When Cu2PtMg8 [C2/m] is calculated with r²SCAN, the resistivity times mean free path along worst axis is 15.3 ×10⁻¹⁶ Ω m².
When Ru4TaZr3 [Pmmm] is calculated with r²SCAN, the resistivity times mean free path along worst axis is 18.0 ×10⁻¹⁶ Ω m².
When Ag4Mg5La [P4/mmm] is calculated with r²SCAN, the resistivity times mean free path along worst axis is 18.5 ×10⁻¹⁶ Ω m².
When W2Ce3N6 [I4/mmm] is calculated with r²SCAN, the resistivity times mean free path along worst axis is 83.0 ×10⁻¹⁶ Ω m².
We ran r²SCAN on Sc4MgRuGa2 [R-3m] and found that its resistivity times mean free path along worst axis is 21.0 ×10⁻¹⁶ Ω m².
We ran r²SCAN on Al4Au4Ba [I4/m] and found that its resistivity times mean free path along worst axis is 44.4 ×10⁻¹⁶ Ω m².
When PtCo2V2 [P4/mbm] is calculated with r²SCAN, the resistivity times mean free path along worst axis is 38.1 ×10⁻¹⁶ Ω m².
When Ga2Ca3Ge2 [Immm] is calculated with r²SCAN, the resistivity times mean free path along worst axis is 190 ×10⁻¹⁶ Ω m².
We ran r2SCAN+rVV10 on Y5LaTe6 [C2/m] and found that its resistivity times mean free path along worst axis is 16.9 ×10⁻¹⁶ Ω m².
When TaGeSi [P3_212] is calculated with r²SCAN, the resistivity times mean free path along worst axis is 18.4 ×10⁻¹⁶ Ω m².
We ran r²SCAN on Zn7Pt4Sr3 [C2/m] and found that its resistivity times mean free path along worst axis is 26.2 ×10⁻¹⁶ Ω m².
When Rh2Pt [P-3m1] is calculated with r²SCAN, the resistivity times mean free path along worst axis is 4.49 ×10⁻¹⁶ Ω m².
We ran r²SCAN on PtNi4V5 [P4/mmm] and found that its resistivity times mean free path along worst axis is 11.4 ×10⁻¹⁶ Ω m².
When Zn2Au5Ag5 [C2/m] is calculated with r²SCAN, the resistivity times mean free path along worst axis is 12.4 ×10⁻¹⁶ Ω m².
We ran r²SCAN on RuCo2Sc4 [R-3m] and found that its resistivity times mean free path along worst axis is 36.3 ×10⁻¹⁶ Ω m².
When CuCo3La2Ge4 [P-4m2] is calculated with r²SCAN, the resistivity times mean free path along worst axis is 43.2 ×10⁻¹⁶ Ω m².